With r²SCAN, we obtain for ordered In0.25Al0.75N (Cm) a lattice thermal conductivity along a at 300 K by the Boltzmann equation in r2SCAN of 70.09 W/(m K), a lattice thermal conductivity along b at 300 K by the Boltzmann equation in r2SCAN of 109.17 W/(m K), a lattice thermal conductivity along c at 300 K by the Boltzmann equation in r2SCAN of 77.32 W/(m K), a free path beyond which half of the heat is carried at 300 K by the Boltzmann equation in r2SCAN of 329.3 nm, a mean lattice thermal conductivity with one isotope of each element at 300 K by the Boltzmann equation in r2SCAN of 85.71 W/(m K) and a share of the heat-carrying phonons' scattering that is by four-phonon collisions at 300 K by the Boltzmann equation in r2SCAN of 2.7 %.

With r²SCAN, we obtain for NbBO4 (I41/amd) a lattice thermal conductivity along a at 300 K by the Boltzmann equation in r2SCAN of 34.50 W/(m K), a lattice thermal conductivity along b at 300 K by the Boltzmann equation in r2SCAN of 34.50 W/(m K), a lattice thermal conductivity along c at 300 K by the Boltzmann equation in r2SCAN of 46.20 W/(m K), a free path beyond which half of the heat is carried at 300 K by the Boltzmann equation in r2SCAN of 108.8 nm, a mean lattice thermal conductivity with one isotope of each element at 300 K by the Boltzmann equation in r2SCAN of 38.57 W/(m K) and a share of the heat-carrying phonons' scattering that is by four-phonon collisions at 300 K by the Boltzmann equation in r2SCAN of 2.4 %.

Calculations on In7Te10 (R32) with r2SCAN+rVV10 yield a lattice thermal conductivity along a at 300 K by the Boltzmann equation in r2SCAN of 0.51 W/(m K), a lattice thermal conductivity along b at 300 K by the Boltzmann equation in r2SCAN of 0.51 W/(m K), a lattice thermal conductivity along c at 300 K by the Boltzmann equation in r2SCAN of 0.68 W/(m K), a free path beyond which half of the heat is carried at 300 K by the Boltzmann equation in r2SCAN of 88.7 nm, a mean lattice thermal conductivity with one isotope of each element at 300 K by the Boltzmann equation in r2SCAN of 0.57 W/(m K) and a share of the heat-carrying phonons' scattering that is by four-phonon collisions at 300 K by the Boltzmann equation in r2SCAN of 21.7 %.

Calculations on Bi3Se4Br (C2/m) with r2SCAN+rVV10 yield a lattice thermal conductivity along a at 300 K by the Boltzmann equation in r2SCAN of 0.54 W/(m K), a lattice thermal conductivity along b at 300 K by the Boltzmann equation in r2SCAN of 1.41 W/(m K), a lattice thermal conductivity along c at 300 K by the Boltzmann equation in r2SCAN of 0.65 W/(m K), a free path beyond which half of the heat is carried at 300 K by the Boltzmann equation in r2SCAN of 15.2 nm, a mean lattice thermal conductivity with one isotope of each element at 300 K by the Boltzmann equation in r2SCAN of 0.85 W/(m K) and a share of the heat-carrying phonons' scattering that is by four-phonon collisions at 300 K by the Boltzmann equation in r2SCAN of 12.0 %.

Calculations on ilmenite-type ZnTiO3 (R-3) with r²SCAN yield a lattice thermal conductivity along a at 300 K by the Boltzmann equation in r2SCAN of 6.45 W/(m K), a lattice thermal conductivity along b at 300 K by the Boltzmann equation in r2SCAN of 6.45 W/(m K), a lattice thermal conductivity along c at 300 K by the Boltzmann equation in r2SCAN of 5.23 W/(m K), a free path beyond which half of the heat is carried at 300 K by the Boltzmann equation in r2SCAN of 32.6 nm, a mean lattice thermal conductivity with one isotope of each element at 300 K by the Boltzmann equation in r2SCAN of 6.09 W/(m K) and a share of the heat-carrying phonons' scattering that is by four-phonon collisions at 300 K by the Boltzmann equation in r2SCAN of 14.0 %.

Experimentally, GaAs (F-43m) has a thermal conductivity of 0.46 W/(cm K) (high resistivity) and a thermal conductivity of 45.5 W/(m K) (zincblende, 300 K). Calculations on zinc-blende GaAs with r²SCAN yield a lattice thermal conductivity along a at 300 K by the Boltzmann equation in r2SCAN of 44.31 W/(m K), a lattice thermal conductivity along b at 300 K by the Boltzmann equation in r2SCAN of 44.31 W/(m K), a lattice thermal conductivity along c at 300 K by the Boltzmann equation in r2SCAN of 44.31 W/(m K), a free path beyond which half of the heat is carried at 300 K by the Boltzmann equation in r2SCAN of 180.4 nm, a mean lattice thermal conductivity with one isotope of each element at 300 K by the Boltzmann equation in r2SCAN of 45.36 W/(m K) and a share of the heat-carrying phonons' scattering that is by four-phonon collisions at 300 K by the Boltzmann equation in r2SCAN of 10.3 %.

Calculations on LaGeSe3 (P21/c) with r2SCAN+rVV10 yield a lattice thermal conductivity along a at 300 K by the Boltzmann equation in r2SCAN of 1.20 W/(m K), a lattice thermal conductivity along b at 300 K by the Boltzmann equation in r2SCAN of 1.47 W/(m K), a lattice thermal conductivity along c at 300 K by the Boltzmann equation in r2SCAN of 1.26 W/(m K), a free path beyond which half of the heat is carried at 300 K by the Boltzmann equation in r2SCAN of 21.9 nm, a mean lattice thermal conductivity with one isotope of each element at 300 K by the Boltzmann equation in r2SCAN of 1.31 W/(m K) and a share of the heat-carrying phonons' scattering that is by four-phonon collisions at 300 K by the Boltzmann equation in r2SCAN of 6.2 %.

Calculations on Cu2InAlO4 (P-3m1) with r²SCAN yield a lattice thermal conductivity along a at 300 K by the Boltzmann equation in r2SCAN of 12.44 W/(m K), a lattice thermal conductivity along b at 300 K by the Boltzmann equation in r2SCAN of 12.44 W/(m K), a lattice thermal conductivity along c at 300 K by the Boltzmann equation in r2SCAN of 22.98 W/(m K), a free path beyond which half of the heat is carried at 300 K by the Boltzmann equation in r2SCAN of 74.1 nm, a mean lattice thermal conductivity with one isotope of each element at 300 K by the Boltzmann equation in r2SCAN of 16.20 W/(m K) and a share of the heat-carrying phonons' scattering that is by four-phonon collisions at 300 K by the Boltzmann equation in r2SCAN of 10.6 %.

In experiments on MnO (Fm-3m), the thermal conductivity is 0.1 W/(cm K), or 10 W/(m K) (single crystal, 310 K, Verneuil-grown, unannealed). With r2SCAN+rVV10, we obtain for rock-salt MnO (remark: without scattering by spins) a lattice thermal conductivity along a at 300 K by the Boltzmann equation in r2SCAN of 11.80 W/(m K), a lattice thermal conductivity along b at 300 K by the Boltzmann equation in r2SCAN of 11.80 W/(m K), a lattice thermal conductivity along c at 300 K by the Boltzmann equation in r2SCAN of 11.80 W/(m K), a mean lattice thermal conductivity with one isotope of each element at 300 K by the Boltzmann equation in r2SCAN of 11.80 W/(m K) and a lattice thermal conductivity in its best direction at 300 K by the Boltzmann equation in r2SCAN of 11.80 W/(m K).

Calculations on Gd3AlO6 (Cmc21) with r²SCAN (remark: without scattering by spins) yield a lattice thermal conductivity along a at 300 K by the Boltzmann equation in r2SCAN of 4.61 W/(m K), a lattice thermal conductivity along b at 300 K by the Boltzmann equation in r2SCAN of 3.63 W/(m K), a lattice thermal conductivity along c at 300 K by the Boltzmann equation in r2SCAN of 5.97 W/(m K), a mean lattice thermal conductivity with one isotope of each element at 300 K by the Boltzmann equation in r2SCAN of 4.76 W/(m K) and a lattice thermal conductivity in r2SCAN at 300 K in the best direction of 5.97 W/(m K).

Measurements on MgTiO3 (R-3) find a thermal conductivity of 7.53 W/(m K) (commercial dielectric ceramic grade). With r²SCAN, we obtain for LiNbO3-type MgTiO3 a lattice thermal conductivity along a at 300 K by the Boltzmann equation in r2SCAN of 12.74 W/(m K), a lattice thermal conductivity along b at 300 K by the Boltzmann equation in r2SCAN of 12.74 W/(m K), a lattice thermal conductivity along c at 300 K by the Boltzmann equation in r2SCAN of 12.19 W/(m K), a free path beyond which half of the heat is carried at 300 K by the Boltzmann equation in r2SCAN of 31.1 nm, a mean lattice thermal conductivity with one isotope of each element at 300 K by the Boltzmann equation in r2SCAN of 12.72 W/(m K) and a share of the heat-carrying phonons' scattering that is by four-phonon collisions at 300 K by the Boltzmann equation in r2SCAN of 4.0 %.

With r²SCAN, we obtain for Zn3MoN4 (Pmn21) a lattice thermal conductivity along a at 300 K by the Boltzmann equation in r2SCAN of 30.34 W/(m K), a lattice thermal conductivity along b at 300 K by the Boltzmann equation in r2SCAN of 28.97 W/(m K), a lattice thermal conductivity along c at 300 K by the Boltzmann equation in r2SCAN of 35.15 W/(m K), a free path beyond which half of the heat is carried at 300 K by the Boltzmann equation in r2SCAN of 220.6 nm, a mean lattice thermal conductivity with one isotope of each element at 300 K by the Boltzmann equation in r2SCAN of 33.86 W/(m K) and a share of the heat-carrying phonons' scattering that is by four-phonon collisions at 300 K by the Boltzmann equation in r2SCAN of 6.6 %.

With r²SCAN, we obtain for ilmenite-type NaNbO3 a lattice thermal conductivity along a at 300 K by the Boltzmann equation in r2SCAN of 6.12 W/(m K), a lattice thermal conductivity along b at 300 K by the Boltzmann equation in r2SCAN of 6.12 W/(m K), a lattice thermal conductivity along c at 300 K by the Boltzmann equation in r2SCAN of 2.91 W/(m K), a free path beyond which half of the heat is carried at 300 K by the Boltzmann equation in r2SCAN of 22.9 nm, a mean lattice thermal conductivity with one isotope of each element at 300 K by the Boltzmann equation in r2SCAN of 5.05 W/(m K) and a share of the heat-carrying phonons' scattering that is by four-phonon collisions at 300 K by the Boltzmann equation in r2SCAN of 7.0 %.

Calculations on ordered Hg0.2Cd0.8Te (R3m) with r2SCAN+rVV10 yield a lattice thermal conductivity along a at 300 K by the Boltzmann equation in r2SCAN of 1.46 W/(m K), a lattice thermal conductivity along b at 300 K by the Boltzmann equation in r2SCAN of 1.46 W/(m K), a lattice thermal conductivity along c at 300 K by the Boltzmann equation in r2SCAN of 0.99 W/(m K), a free path beyond which half of the heat is carried at 300 K by the Boltzmann equation in r2SCAN of 22.1 nm, a mean lattice thermal conductivity with one isotope of each element at 300 K by the Boltzmann equation in r2SCAN of 1.31 W/(m K) and a share of the heat-carrying phonons' scattering that is by four-phonon collisions at 300 K by the Boltzmann equation in r2SCAN of 39.0 %.

Calculations on BaGa2SiSe6 (P1) with r2SCAN+rVV10 yield a lattice thermal conductivity along a at 300 K by the Boltzmann equation in r2SCAN of 0.86 W/(m K), a lattice thermal conductivity along b at 300 K by the Boltzmann equation in r2SCAN of 0.95 W/(m K), a lattice thermal conductivity along c at 300 K by the Boltzmann equation in r2SCAN of 0.86 W/(m K), a free path beyond which half of the heat is carried at 300 K by the Boltzmann equation in r2SCAN of 17.0 nm, a mean lattice thermal conductivity with one isotope of each element at 300 K by the Boltzmann equation in r2SCAN of 0.93 W/(m K) and a share of the heat-carrying phonons' scattering that is by four-phonon collisions at 300 K by the Boltzmann equation in r2SCAN of 11.6 %.

Calculations on ordered Ga0.25Al0.75N (Cm) with r²SCAN yield a lattice thermal conductivity along a at 300 K by the Boltzmann equation in r2SCAN of 126.48 W/(m K), a lattice thermal conductivity along b at 300 K by the Boltzmann equation in r2SCAN of 173.15 W/(m K), a lattice thermal conductivity along c at 300 K by the Boltzmann equation in r2SCAN of 140.45 W/(m K), a free path beyond which half of the heat is carried at 300 K by the Boltzmann equation in r2SCAN of 569.5 nm, a mean lattice thermal conductivity with one isotope of each element at 300 K by the Boltzmann equation in r2SCAN of 150.92 W/(m K) and a share of the heat-carrying phonons' scattering that is by four-phonon collisions at 300 K by the Boltzmann equation in r2SCAN of 2.0 %.

With r2SCAN+rVV10, we obtain for RhSbSe (P213) a lattice thermal conductivity along a at 300 K by the Boltzmann equation in r2SCAN of 18.15 W/(m K), a lattice thermal conductivity along b at 300 K by the Boltzmann equation in r2SCAN of 18.15 W/(m K), a lattice thermal conductivity along c at 300 K by the Boltzmann equation in r2SCAN of 18.15 W/(m K), a free path beyond which half of the heat is carried at 300 K by the Boltzmann equation in r2SCAN of 99.9 nm, a mean lattice thermal conductivity with one isotope of each element at 300 K by the Boltzmann equation in r2SCAN of 19.12 W/(m K) and a share of the heat-carrying phonons' scattering that is by four-phonon collisions at 300 K by the Boltzmann equation in r2SCAN of 3.6 %.

As measured, GaAs0.5P0.5 (alloy, F-43m) has a thermal conductivity of 0.14 W/(cm K) (polycrystal, 273 K, Te-, Se- or Si-doped, n = 2-4e18 cm-3). With r2SCAN+rVV10, we obtain for CuPt-ordered GaAs0.5P0.5 a lattice thermal conductivity along a at 300 K by the Boltzmann equation in r2SCAN of 44.26 W/(m K), a lattice thermal conductivity along b at 300 K by the Boltzmann equation in r2SCAN of 44.26 W/(m K), a lattice thermal conductivity along c at 300 K by the Boltzmann equation in r2SCAN of 40.42 W/(m K), a free path beyond which half of the heat is carried at 300 K by the Boltzmann equation in r2SCAN of 355.6 nm, a mean lattice thermal conductivity with one isotope of each element at 300 K by the Boltzmann equation in r2SCAN of 44.18 W/(m K) and a share of the heat-carrying phonons' scattering that is by four-phonon collisions at 300 K by the Boltzmann equation in r2SCAN of 8.0 %.

Calculations on Zn2SnSiSb4 (I-4) with r²SCAN yield a lattice thermal conductivity along a at 300 K by the Boltzmann equation in r2SCAN of 12.90 W/(m K), a lattice thermal conductivity along b at 300 K by the Boltzmann equation in r2SCAN of 12.90 W/(m K), a lattice thermal conductivity along c at 300 K by the Boltzmann equation in r2SCAN of 11.29 W/(m K), a free path beyond which half of the heat is carried at 300 K by the Boltzmann equation in r2SCAN of 219.1 nm, a mean lattice thermal conductivity with one isotope of each element at 300 K by the Boltzmann equation in r2SCAN of 12.66 W/(m K) and a share of the heat-carrying phonons' scattering that is by four-phonon collisions at 300 K by the Boltzmann equation in r2SCAN of 12.0 %.

When Ge (Fd-3m) is measured, the thermal conductivity is 0.6 W/(cm K) (diamond) and the thermal conductivity is 59 W/(m K) (300 K). Calculations on Ge-I with r²SCAN yield a lattice thermal conductivity along a at 300 K by the Boltzmann equation in r2SCAN of 62.24 W/(m K), a lattice thermal conductivity along b at 300 K by the Boltzmann equation in r2SCAN of 62.24 W/(m K), a lattice thermal conductivity along c at 300 K by the Boltzmann equation in r2SCAN of 62.24 W/(m K), a free path beyond which half of the heat is carried at 300 K by the Boltzmann equation in r2SCAN of 350.7 nm, a mean lattice thermal conductivity with one isotope of each element at 300 K by the Boltzmann equation in r2SCAN of 70.68 W/(m K) and a share of the heat-carrying phonons' scattering that is by four-phonon collisions at 300 K by the Boltzmann equation in r2SCAN of 8.5 %.

Calculations on CuGa3As2Te2 (P-4m2) with r²SCAN yield a lattice thermal conductivity along a at 300 K by the Boltzmann equation in r2SCAN of 15.22 W/(m K), a lattice thermal conductivity along b at 300 K by the Boltzmann equation in r2SCAN of 15.22 W/(m K), a lattice thermal conductivity along c at 300 K by the Boltzmann equation in r2SCAN of 9.34 W/(m K), a free path beyond which half of the heat is carried at 300 K by the Boltzmann equation in r2SCAN of 99.4 nm, a mean lattice thermal conductivity with one isotope of each element at 300 K by the Boltzmann equation in r2SCAN of 13.61 W/(m K) and a share of the heat-carrying phonons' scattering that is by four-phonon collisions at 300 K by the Boltzmann equation in r2SCAN of 12.2 %.

Calculations on Cu2SiTe3 (Cc) with r2SCAN+rVV10 yield a lattice thermal conductivity along a at 300 K by the Boltzmann equation in r2SCAN of 7.17 W/(m K), a lattice thermal conductivity along b at 300 K by the Boltzmann equation in r2SCAN of 6.73 W/(m K), a lattice thermal conductivity along c at 300 K by the Boltzmann equation in r2SCAN of 6.94 W/(m K), a free path beyond which half of the heat is carried at 300 K by the Boltzmann equation in r2SCAN of 148.7 nm, a mean lattice thermal conductivity with one isotope of each element at 300 K by the Boltzmann equation in r2SCAN of 7.04 W/(m K) and a share of the heat-carrying phonons' scattering that is by four-phonon collisions at 300 K by the Boltzmann equation in r2SCAN of 13.5 %.

Calculations on Ga3AlN4 (Pm) with r²SCAN yield a lattice thermal conductivity along a at 300 K by the Boltzmann equation in r2SCAN of 126.54 W/(m K), a lattice thermal conductivity along b at 300 K by the Boltzmann equation in r2SCAN of 164.85 W/(m K), a lattice thermal conductivity along c at 300 K by the Boltzmann equation in r2SCAN of 132.27 W/(m K), a free path beyond which half of the heat is carried at 300 K by the Boltzmann equation in r2SCAN of 606.0 nm, a mean lattice thermal conductivity with one isotope of each element at 300 K by the Boltzmann equation in r2SCAN of 152.21 W/(m K) and a share of the heat-carrying phonons' scattering that is by four-phonon collisions at 300 K by the Boltzmann equation in r2SCAN of 2.8 %.

With r²SCAN, we obtain for BeHgSi2As4 (I-4) a lattice thermal conductivity along a at 300 K by the Boltzmann equation in r2SCAN of 9.72 W/(m K), a lattice thermal conductivity along b at 300 K by the Boltzmann equation in r2SCAN of 9.72 W/(m K), a lattice thermal conductivity along c at 300 K by the Boltzmann equation in r2SCAN of 7.68 W/(m K), a free path beyond which half of the heat is carried at 300 K by the Boltzmann equation in r2SCAN of 209.9 nm, a mean lattice thermal conductivity with one isotope of each element at 300 K by the Boltzmann equation in r2SCAN of 9.09 W/(m K) and a share of the heat-carrying phonons' scattering that is by four-phonon collisions at 300 K by the Boltzmann equation in r2SCAN of 12.8 %.